Simulation summary

fragmentation pathway [CHClI]⁺ → CHI + [Cl]⁺ (gas phase) by ωB97M-V//ωB97X-D3(BJ) (remark: not checked against measurements; a ground state's spin is unsure) => dissociation energy at 0 K 8.73 eV